Simulation summary

* lanthanum titanium oxide (La3Ti4O12) in Amm2: DFT-HSE06 computed band gap 0.00 eV
* platinum vanadium selenide (Pt2VSe3) in P2_1/m: DFT-HSE06 computed band gap 0.00 eV
* TlBaAsS4 in P2_1/m: DFT-HSE06 computed band gap 2.54 eV
* Sr4MgTi3O12 in Im-3m: DFT-HSE06 computed band gap 0.00 eV